Calculations on LaAgTiO4 (P4/nmm) with r2SCAN+U yield an energy of formation of -2.83 eV per atom.

Calculations on V₃Ti₂Li₃O₁₀ (P1, no. 1) with r2SCAN+U yield an energy of formation of -2.72 eV per atom.